First-principles data

Compound; Space group; System; Theory; Remark; Result
4H-SiC with a nitrided SiO₂ dielectric on its polar faces; -; "Si atom (bonded to 1 O at 1.62 Å, 2 N at 1.75 to 1.76 Å and 1 Si at 2.32 Å; 1.4 Å from the defect's centre; 2.0 Å into the amorphous SiO2 from the interface at the Si face (0001) of 4H-SiC) at an O vacancy (charge 0; 3.0 Å into the amorphous SiO2 from the interface at the Si face (0001) of 4H-SiC) in a stack"; r2SCAN ΔSCF on HSE06 geometries; "atoms' shifts narrowly missed their lab check; one small model of the interface; the frozen core made Si's shifts 12% too large in test molecules; includes this model's interface dipole"; Si 2p XPS peak shift toward higher binding energy relative to the mean line inside defect-free 4H-SiC 0.95 eV
gas-phase DEA channel Al(NH₃) + e⁻ → Al⁻ + NH₃; -; -; ωB97M-V//ωB97X-D3(BJ); "not checked against measurements; a structure keeps a stray imaginary mode"; thermochemical reaction threshold ΔE(0 K) 0.13 eV
amorphous InGaZnO₄ generated with a cooling rate of 3 K/ps; -; "Ga atom (with a share of the trapped electrons; neighbours O at 1.82, 1.91 and 1.92 Å; nearest metal Zn at 2.34 Å; 4.51 Å from the defect) at interstitial H (charge -1; as a hydroxyl; nearest metals Ga at 2.4 Å, Zn at 2.5 Å, Ga at 2.5 Å, Zn at 2.7 Å and Zn at 2.8 Å)"; r2SCAN ΔSCF; "not checked against measurements; a learned potential made the glass; it may ionize in a larger cell; metals trap two of the electrons, and in HSE06 such forms are almost never as stable as charge +1; includes a lasting rearrangement of the glass; without the cell's charged background, about 0.2 eV higher per unit of positive charge"; XPS chemical shift ΔE_b of the Ga 2p level relative to its mean in the defect-free film -1.09 eV
gas-phase reaction Mo(CO)5 + Si(OH)(OSiH3)3 → MoH(OSi(OSiH3)3)(CO)5; -; "second reactant: a molecular model of a lone silanol; surface modeled: silica"; PBE0-D3(BJ)//ωB97X-D3(BJ); "not checked against measurements; the product's new H bridges the metal and a ligand's carbon"; molar reaction enthalpy Δ_rH at T = 298 K 18.2 kJ/mol
Al adsorbed on free-standing single-layer GaSe; -; -; r2SCAN+rVV10; "one charge is never the lowest in HSE06 (negative U); such values missed their lab check"; "(+/0) charge transition level above the VBM 1.88 eV; (+/0) charge transition level below the CBM 0.71 eV; (+1/0) charge transition level relative to the vacuum level -4.20 eV; (0/-) charge transition level above the VBM 1.98 eV; (0/-) charge transition level below the CBM 0.61 eV; (0/-1) charge transition level relative to the vacuum level -4.10 eV"
gaseous AlH2(nBu); -; name: butyldihydridoaluminium; CCSD(T)//ωB97X-D3(BJ); -; "vertical ionisation energy (VIE) 9.65 eV; adiabatic ionization energy 8.65 eV"
tetragonal WSi₂; I4/mmm; r2SCAN-relaxed structure; HSE06 + Boltzmann transport with a constant mean free path; not checked against measurements; "relative resistivity change in a transverse magnetic field (orbital effect, averaged over three axes, B times mean free path of 100 T nm) 0.41 %; relative resistivity change in a transverse magnetic field (orbital effect, averaged over three axes, B times mean free path of 1000 T nm) 27 %; three-axis-averaged longitudinal orbital magnetoresistance at Bλ = 100 T·nm 0.010 %; three-axis-averaged longitudinal orbital magnetoresistance at Bλ = 1000 T·nm 0.44 %"
fluorinated bixbyite In₂O₃ (111) surface, 3.4 bridging fluorine atoms per nm², after replacing 1.1 O per nm² by 2 F each; -; reaction O(surface) + 2 HF(g) → 2 F(surface) + H2O(g), lateral cell area of 1.78 nm²; HSE06//r2SCAN+rVV10; not checked against measurements; "mean energy change of the reaction on going from zero to this coverage -1.19 eV; average reaction energy from 0.6 per nm² to this coverage -1.07 eV"
(111)-oriented SrTiO₃/CaHfO₃ perovskite superlattice; -; alternating layers 2 and 2 cation planes thick, mechanically free; DFT-LDA; not checked against measurements; energy with respect to 0.5 SrTiO₃ + 0.5 CaHfO₃ in their perovskite phases 124.8 meV per formula unit
amorphous SiO2 with 4.1 OH per nm²; -; "reaction O-H* + HfCp2Me2 → O-Hf(C5H5)2Me* + CH4 (HfCp2Me2 = bis(cyclopentadienyl)dimethylhafnium) at a full inhibitor layer of acetic acid (bound by AcOH + OH* → C2H3O2* + H2O; 3.4 per nm²), 1.45 nm² cell, gas at 10 Pa"; transition-state theory on rev-vdW-DF2//r2SCAN+rVV10; "not checked against measurements; a spectator ligand has slipped on or left its metal; one patch of a glass that a learned potential made; the slab has a lower form; with estimated vibrations"; "log10 of the net turnover frequency in s⁻¹ at 150 °C, neglecting competing reactions -12.9; log10 of the net turnover frequency in s⁻¹ at 250 °C, neglecting competing reactions -10.8; log10 of the net turnover frequency in s⁻¹ at 350 °C, neglecting competing reactions -9.4"
amorphous HfO2 with 6.7 OH per nm²; -; "reaction O-H* + Ru(EtCp)2 → O-Ru(EtCp)* + EtCpH (Ru(EtCp)2 = bis(ethylcyclopentadienyl)ruthenium) at a full inhibitor layer of acetylacetone (enol) (bound by Hacac + OH* → C5H7O2* + H2O; 3.3 per nm²), less one molecule per cell,, 1.19 nm² cell, gas at 10 Pa"; transition-state theory on rev-vdW-DF2//r2SCAN+rVV10; "not checked against measurements; a higher saddle may lie on the way; crowded by its periodic images; from a constrained structure, not a true saddle; one patch of a glass that a learned potential made; with estimated vibrations"; "Arrhenius activation energy E_a with the adsorbed state as initial state, T = 250 °C 3.13 eV; log10 of the rate constant from the adsorbed state in s⁻¹ at 250 °C -17.7"
hydrogen interstitial (H_i) in amorphous In-Zn oxide with In:Zn = 1:5; -; charge state -1, H forms a hydroxyl on an O with two Zn neighbours (1.92, 1.93 Å), nearest other O 1.62 Å from H; r2SCAN meta-GGA; "a learned potential made the glass; this method's wavenumbers just missed their lab check"; "harmonic O–H stretch wavenumber 3073 cm-1; O–H distance 0.994 Å; net atomic charge of H from Bader analysis 0.62 e"
8-formula-unit anatase TiO₂ supercell with 3 Te substituted for Ti; -; single SQS, zero stress, space group P1; r2SCAN+rVV10; "not checked against measurements; the anatase cell is partly reconstructed"; "fraction of O character at the top of the valence band 0.78; fraction of Te character at the top of the valence band 0.16; fraction of Ti character at the top of the valence band 0.07; Ti character of the CBM 0.95"
clean strained Ge(001)-(2×1), ε_∥ = +1.5%; -; "reaction Ge2H6(g) → GeH3* + GeH3* (dissociative adsorption; the two halves go to the two atoms of one dimer) at whichever two nearby dimer atoms give the lowest path (bare Ge and bare Ge), 2.64 nm² slab cell"; transition-state theory on HSE06-D3(BJ)//r2SCAN+rVV10; "r2SCAN+rVV10 missed its lab check on barriers; a lower path may exist"; "lg(r/s⁻¹) per free surface site, gas → TS, 1 Torr, 300 °C 2.4; lg(r/s⁻¹) per free surface site, gas → TS, 1 Torr, 400 °C 2.3; lg(r/s⁻¹) per free surface site, gas → TS, 1 Torr, 500 °C 2.3; log10(k/s⁻¹) from the adsorbed state at 300 °C 6.9; log10(k/s⁻¹) from the adsorbed state at 400 °C 7.7; log10(k/s⁻¹) from the adsorbed state at 500 °C 8.4"
electron-attachment-induced CO loss from gas-phase FeI₂(CO)₄ giving FeI₂(CO)₃⁻; -; -; ωB97M-V//ωB97X-D3(BJ); not checked against measurements; thermochemical reaction threshold ΔE(0 K) -2.11 eV
a-InGaZnO (In:Ga:Zn = 3:1:1); -; "Zn atom (neighbours O at 1.91, 1.94 and 2.04 Å; nearest metal In at 2.79 Å; 1.73 Å from the defect) at an O vacancy (charge +1; the missing O was bonded to 2 In and 2 Zn; nearest metals Zn at 1.7 Å, In at 2.1 Å, Zn at 2.3 Å, In at 2.4 Å and In at 3.8 Å)"; r2SCAN meta-GGA; "a learned potential made the glass; it may ionize in a larger cell; this form is never the stable one in HSE06"; "spin-up minus spin-down s-electron count in the atomic PAW sphere 0.037 electrons; p component of the local spin magnetization in the PAW sphere 0.045 electrons; atomic d spin population ρ_d within the PAW radius 0.013 electrons"
the reaction acac* + CH3OH* → Hacac* + CH3O* on Pt(111); -; Hacac: acetylacetone (enol), acac: acetylacetonate; r2SCAN+rVV10//rev-vdW-DF2; the same calculation in rev-vdW-DF2 missed its lab check; activation barrier with respect to the separately adsorbed reactants 0.24 eV
adsorbate-free Mo(110) surface; -; ordered monolayer of the phosphonic acid C12H24F3O3P (R-PO(OH)2 → RPO3H* + ½ H2, R = 12,12,12-trifluorododecyl), 1-molecule cell, 3.58 molecules/nm²; rev-vdW-DF2; "this kind of calculation missed its lab check; such changes were mostly too negative"; ΔWF upon coating -0.88 eV
vacancy on an O site in an W(110)/a-Al₂O₃/W(110) stack enriched by 6.2 O atoms per square nanometre; -; interface #1, 5.4 Å from the electrode's outermost atomic layer, in amorphous Al₂O₃, CN = 4 (Al), 8.8×10¹³/cm²; HSE06 hybrid DFT; "one site in one model; unstable Bader basins"; Bader electron transfer from the defect to the electrode 0.94
single Au adatom on Au(111) with the in-plane lattice compressed by 3% in both directions; -; -; DFT (PBEsol); the same calculation in r2SCAN+rVV10 missed its lab check on metal adatoms; E_ad, free-atom reference (negative for exothermic adsorption) -2.734 eV
GaAs(110), with one OH on each top Ga and one H on each top As; -; etch step *Ga + *OH + HI(g) → *Ga-I + H2O(g) (HI turning OH into H2O), lateral cell area of 1.35 nm²; rev-vdW-DF2//r2SCAN+rVV10; "not checked against measurements; the surface is metastable, as it has a lower form"; "energy of the separated products relative to the separated reactants -0.98 eV; reaction energy before product desorption, relative to the separated reactants -1.47 eV; ΔE_des of the gaseous product 0.48 eV"
polar orthorhombic (Pca21) HfO2 with Ca on 3.12% of the cation sites and compensating vacancies on 1.56% of the O sites; -; stress-free, one quasi-random Hf31CaO63 cell; r2SCAN+rVV10; -; "average Bader charge of Ca 1.58 e; average Bader charge of Hf 2.73 e; average Bader charge of O -1.37 e"
Co(CH3CH(CH2)NC(CH3)NCH(CH3)CH3) adsorbed on Co(0001); -; -; optB88-vdW//rev-vdW-DF2; the same calculation in rev-vdW-DF2 missed its lab check; energy of formation from Co(s), CH₄(g), NH₃(g) and H₂(g) 6.58 eV
gas-phase reaction SiH3(CH2tBu) → SiH3 + CH2tBu; -; -; a collision-limit estimate on r2SCAN-D4//PBE0-D3(BJ); not checked against measurements; "log10 of the upper-bound first-order rate constant (s⁻¹) in the high-pressure limit at 200 °C -16.3; log10 of the upper-bound first-order rate constant (s⁻¹) in the high-pressure limit at 300 °C -10.0; log10 of the upper-bound first-order rate constant (s⁻¹) in the high-pressure limit at 400 °C -5.7"
gas-phase reaction Al(CH3)ClF → Al(CH3)Cl + F; -; -; a collision-limit estimate on ωB97M(2)//PBE0-D3(BJ) with Lindemann falloff; not checked against measurements; log10 of the upper-bound rate coefficient in s⁻¹ (300 °C, 100 Pa N₂ buffer gas) -42.5
Gd-substituted polar orthorhombic ZrO₂ with Gd on 18.8% of cation sites and 4.69% of the O sites vacant to compensate it; -; fully relaxed, single Zr₂₆Gd₆O₆₁ SQS; DFT (PBEsol); "the polar phase is strongly distorted; a more distorted form of the stress-free polar phase is lower"; "direction-averaged clamped-strain static permittivity 29.5; ε_a at fixed strain (static, long axis) 24.8; static dielectric constant along b at fixed strain 28.4; clamped static relative permittivity along the polar axis c 35.3"
cyclo[CH₂CH₂CH₂CHCH]* + * → cyclo[CH₂CH₂CHCHCH]* + H* over Ru(0001); -; -; harmonic transition-state theory on r2SCAN+rVV10//rev-vdW-DF2; the same calculation in rev-vdW-DF2 missed its lab check on barriers; "log10 k_fwd (s⁻¹) at 200 °C 11.8; log10 k_fwd (s⁻¹) at 300 °C 12.0; log10 k_fwd (s⁻¹) at 400 °C 12.2; common logarithm of the rate constant of the back reaction in s⁻¹ per site, at 300 °C and unit coverages 7.1; log10 of the reactive uptake coefficient per gas-surface collision at T = 300 °C 0.0"
SiO2 on Si(001) under 1.5% biaxial tension; -; "Si dangling bond (backed by three Si) (charge 0; spin moment 1 μB; 0.9 Å into the Si from the interface; nearest its centre are Si at 0.0 Å, Si at 2.4 Å and Si at 2.4 Å) in a stack"; PBEsol on HSE06 geometries; "atoms' shifts narrowly missed their lab check; one small model of the interface"; "initial-state Si 2p binding energy shift due to the defect, for a single atom 3.9 Å from the defect centre -0.01 eV; initial-state Si 2p binding energy shift due to the defect, for a single atom 4.0 Å from the defect centre 0.00 eV; initial-state O 1s binding energy shift due to the defect, for a single atom 4.1 Å from the defect centre -0.01 eV; defect-induced Si 2p BE shift without final-state effects (mean of 2 atoms 4.1 Å from the defect center) 0.00 eV; initial-state Si 2p binding energy shift due to the defect, for a single atom 4.2 Å from the defect centre 0.00 eV"
aqueous reaction in which the HO₂⁻ anion oxidizes the germanium–tin bond of the GeSn model cluster GeH₃-SnH₃; -; one-step oxidation, [etchant] = 1 M, 3 extra explicit H2O; ωB97M-V/C-PCM//B3LYP-D4; this method missed its lab check; "activation free energy at 25 °C (largest rise from the reactants or any earlier minimum) 96.6 kJ/mol; base-10 logarithm of the per-bond Eyring rate in s⁻¹ at 25 °C and an etchant concentration of 1 mol L⁻¹ -4.1"
substitutional iron on the indium site with additional hydrogen in the vicinity of the amorphous Al₂O₃/bixbyite In₂O₃(001) interface; -; at a depth of 3.7 Å from interface 1 in bixbyite In₂O₃; HISS; "one site in one model; not checked against measurements"; passivation energy E_pass relative to H₂ molecules at E_F = E_VBM + E_g/2 of bixbyite In₂O₃ (< 0 if exothermic) -1.68 eV
interstitial O solute at the asymmetric 52.2° Σ75 (3 4̄ 0)/(2 1̄1 10) boundary in fcc Rh; -; site no. 2 of 164 in order of increasing energy from a machine-learning potential, 0.92 solutes per nm²; PBEsol + Landauer transport; "the same calculation in r2SCAN missed its lab check on pure metals' clean boundaries; the solute changed the boundary's structure"; "segregation-induced change in GB specific resistance 0.010 fΩ m²; resistance–area product (RA) 0.433 fΩ m²; average electron reflection coefficient, incident from the (3 4̄ 0) grain 50.3 %; average electron reflection coefficient, incident from the (2 1̄1 10) grain 49.8 %; conductance per area from the Landauer formula 1.156 ×10¹⁵ S/m²"
an isolated pair of neutral Sb and Ir atoms; -; lowest electronic state found, relative to the separate atoms; scalar-relativistic LDA; not checked against measurements; "pair potential V(r) at r = 0.9 Å 485.4 eV; pair potential V(r) at r = 1 Å 306.0 eV"